Computed values

YPd2Ge [Pnma], r2SCAN structure, axes c < b < a by HSE06 + Boltzmann transport with a constant mean free path (remark: not checked against measurements) → transverse orbital magnetoresistance ratio averaged over three axes for field times mean free path of 100 T nm 2.4 %, transverse orbital magnetoresistance ratio averaged over three axes for field times mean free path of 1000 T nm 71 %, orbital contribution to the longitudinal magnetoresistance at Bλ = 100 T nm, averaged over x, y and z 0.84 %, orbital contribution to the longitudinal magnetoresistance at Bλ = 1000 T nm, averaged over x, y and z 14 %
SrSn$_{4}$ [Cmcm], r2SCAN structure, axes a < c < b by r2SCAN + Boltzmann transport with a constant mean free path (remark: not checked against measurements) → transverse orbital magnetoresistance ratio averaged over three axes for field times mean free path of 100 T nm 6.3 %, transverse orbital magnetoresistance ratio averaged over three axes for field times mean free path of 1000 T nm 130 %, orbital contribution to the longitudinal magnetoresistance at Bλ = 100 T nm, averaged over x, y and z 3.0 %, orbital contribution to the longitudinal magnetoresistance at Bλ = 1000 T nm, averaged over x, y and z 46 %
Hf$_{3}$Nb$_{2}$Ga$_{3}$ [P6$_{3}$/mcm], r2SCAN structure by PBEsol + Boltzmann transport with a constant mean free path (remark: not checked against measurements) → transverse orbital magnetoresistance ratio averaged over three axes for field times mean free path of 100 T nm 2.8 %, transverse orbital magnetoresistance ratio averaged over three axes for field times mean free path of 1000 T nm 59 %, orbital contribution to the longitudinal magnetoresistance at Bλ = 100 T nm, averaged over x, y and z 1.3 %, orbital contribution to the longitudinal magnetoresistance at Bλ = 1000 T nm, averaged over x, y and z 24 %
Ag3Sb [Pmmn], r2SCAN structure, axes a < c < b by HSE06 + Boltzmann transport with a constant mean free path (remark: not checked against measurements) → transverse orbital magnetoresistance ratio averaged over three axes for field times mean free path of 100 T nm 4.3 %, transverse orbital magnetoresistance ratio averaged over three axes for field times mean free path of 1000 T nm 120 %, orbital contribution to the longitudinal magnetoresistance at Bλ = 100 T nm, averaged over x, y and z 1.7 %, orbital contribution to the longitudinal magnetoresistance at Bλ = 1000 T nm, averaged over x, y and z 27 %
alpha′-Ag$_{3}$In, r2SCAN structure by LAK + Boltzmann transport with a constant mean free path (remark: not checked against measurements) → transverse orbital magnetoresistance ratio averaged over three axes for field times mean free path of 100 T nm 1.6 %, transverse orbital magnetoresistance ratio averaged over three axes for field times mean free path of 1000 T nm 38 %, orbital contribution to the longitudinal magnetoresistance at Bλ = 100 T nm, averaged over x, y and z 1.2 %, orbital contribution to the longitudinal magnetoresistance at Bλ = 1000 T nm, averaged over x, y and z 26 %
Nb$_{3}$S$_{4}$ [P6$_{3}$/m], r2SCAN structure by r2SCAN + Boltzmann transport with a constant mean free path (remark: not checked against measurements) → transverse orbital magnetoresistance ratio averaged over three axes for field times mean free path of 100 T nm 2.1 %, transverse orbital magnetoresistance ratio averaged over three axes for field times mean free path of 1000 T nm 73 %, orbital contribution to the longitudinal magnetoresistance at Bλ = 100 T nm, averaged over x, y and z 1.1 %, orbital contribution to the longitudinal magnetoresistance at Bλ = 1000 T nm, averaged over x, y and z 29 %
CaPtAl [Pnma], r2SCAN structure, axes b < a < c by PBEsol + Boltzmann transport with a constant mean free path (remark: not checked against measurements) → transverse orbital magnetoresistance ratio averaged over three axes for field times mean free path of 100 T nm 3.1 %, transverse orbital magnetoresistance ratio averaged over three axes for field times mean free path of 1000 T nm 72 %, orbital contribution to the longitudinal magnetoresistance at Bλ = 100 T nm, averaged over x, y and z 1.7 %, orbital contribution to the longitudinal magnetoresistance at Bλ = 1000 T nm, averaged over x, y and z 31 %
L12 LuPt$_{3}$, r2SCAN structure by r2SCAN + Boltzmann transport with a constant mean free path (remark: not checked against measurements) → transverse orbital magnetoresistance ratio averaged over three axes for field times mean free path of 100 T nm 0.88 %, transverse orbital magnetoresistance ratio averaged over three axes for field times mean free path of 1000 T nm 27 %, orbital contribution to the longitudinal magnetoresistance at Bλ = 100 T nm, averaged over x, y and z 0.67 %, orbital contribution to the longitudinal magnetoresistance at Bλ = 1000 T nm, averaged over x, y and z 27 %
Re$_{3}$Ge$_{7}$ [Cmcm], r2SCAN structure, axes a < b < c by LAK + Boltzmann transport with a constant mean free path (remark: not checked against measurements) → transverse orbital magnetoresistance ratio averaged over three axes for field times mean free path of 100 T nm 1.3 %, transverse orbital magnetoresistance ratio averaged over three axes for field times mean free path of 1000 T nm 77 %, orbital contribution to the longitudinal magnetoresistance at Bλ = 100 T nm, averaged over x, y and z 0.090 %, orbital contribution to the longitudinal magnetoresistance at Bλ = 1000 T nm, averaged over x, y and z 2.3 %
W [Im-3m], r2SCAN structure by PBEsol + Boltzmann transport with a constant mean free path (remark: not checked against measurements) → transverse orbital magnetoresistance ratio averaged over three axes for field times mean free path of 100 T nm 1.1 %, transverse orbital magnetoresistance ratio averaged over three axes for field times mean free path of 1000 T nm 34 %, orbital contribution to the longitudinal magnetoresistance at Bλ = 100 T nm, averaged over x, y and z 0.072 %, orbital contribution to the longitudinal magnetoresistance at Bλ = 1000 T nm, averaged over x, y and z 1.0 %
Ni4B3 [C2/c], r2SCAN structure, axes b < a < c by PBEsol + Boltzmann transport with a constant mean free path (remark: not checked against measurements) → transverse orbital magnetoresistance ratio averaged over three axes for field times mean free path of 100 T nm 1.9 %, transverse orbital magnetoresistance ratio averaged over three axes for field times mean free path of 1000 T nm 46 %, orbital contribution to the longitudinal magnetoresistance at Bλ = 100 T nm, averaged over x, y and z 1.2 %, orbital contribution to the longitudinal magnetoresistance at Bλ = 1000 T nm, averaged over x, y and z 24 %
Hf$_{2}$Ni [I4/mcm], r2SCAN structure by r2SCAN + spin-orbit coupling + Boltzmann transport with a constant mean free path (remark: not checked against measurements) → transverse orbital magnetoresistance ratio averaged over three axes for field times mean free path of 100 T nm 4.0 %, transverse orbital magnetoresistance ratio averaged over three axes for field times mean free path of 1000 T nm 130 %, orbital contribution to the longitudinal magnetoresistance at Bλ = 100 T nm, averaged over x, y and z 1.8 %, orbital contribution to the longitudinal magnetoresistance at Bλ = 1000 T nm, averaged over x, y and z 37 %